First-principles data

Crystal	Symmetry	Case	Functional	Remark	Surface energy [J/m2]	observed
Heusler AlPd2Zr	No. 225	(331) surface	r2SCAN	-	1.71	-
alpha-CsI3Pb	No. 221	(110) surface	r2SCAN+rVV10	-	0.18	-
cubic Pt3S4Th	No. 223	(310) surface	r2SCAN+rVV10	-	1.00	-
K4Au7Ge2	R-3m	(01-15) surface	PBE	-	0.36	-
trigonal C2NTa6	No. 162	(10-10) surface	r2SCAN	-	3.22	-
cubic Ga4Ta	No. 229	(110) surface	r2SCAN	-	0.66	-
hexagonal CW	-	(20-21) surface	r2SCAN+rVV10	-	4.33	CW (P-6m2): mean surface energy 2.8 J/m²
La4Ru3Al5	Amm2	(011) surface	r2SCAN	-	0.91	-
tetragonal CdPd	No. 123	(110) surface	PBE	-	0.98	-
NaCl-type LaO	-	(331) surface	r2SCAN+rVV10	-	1.42	-
trigonal BaGeHIn	No. 164	(0001) surface	r2SCAN+rVV10	-	0.72	-
AcAlSi	Imma	(010) surface	r2SCAN	-	0.98	-
cubic OY	No. 225	(311) surface	PBE	perhaps lowered by a distortion	0.88	-
delafossite AgCoO2	No. 166	(01-12) surface, NM calculation	r2SCAN+rVV10	-	1.50	-
CsCl-type LaIn	Pm-3m	(211) surface	r2SCAN+rVV10	-	1.03	-
LiYSn	F-43m	(210) surface	PBE	-	0.75	-
L21 Pd2SnY	-	(111) surface	r2SCAN+rVV10	-	1.51	-
cubic Cs2S	No. 225	(210) surface	r2SCAN+rVV10	-	0.34	-
CsLa2H2S2	R-3m	(0001) surface	r2SCAN	-	0.41	-
tetragonal B2Be2CLu	No. 139	(112) surface	r2SCAN	-	1.10	-
monoclinic BiClS	No. 11	(10-1) surface	r2SCAN+rVV10	-	0.22	-
tetragonal CuIXe	No. 129	(001) surface	r2SCAN+D4	-	0.05	-
cubic CuLiSb	No. 216	(111) surface	r2SCAN	-	0.76	-
tetragonal Ce2N2Te	No. 139	(001) surface	r2SCAN	-	0.64	-